DFT results

Sc2MgIr4In in P4/mmm by r²SCAN -> resistivity rise at 300 K 0.36 % per K, resistivity at 77 K 0.94 μΩ cm, resistivity of 8nm wire along best of three axes at 300 K 14 μΩ cm, current weighted mean free path at 300 K 26 nm, Drude lifetime at 300 K 30 fs, electronic thermal conductivity by Wiedemann Franz at 300 K 130 W/(m K)